[MACE-MPA-0 (machine-learned potential)] β-ZrSi in Cmcm (remark: without LO-TO splitting): highest Γ-point phonon frequency = 356 1/cm
[r2SCAN] Tl₂YbCl₄ in #139 (remark: without LO-TO splitting): highest Γ-point phonon frequency = 264 1/cm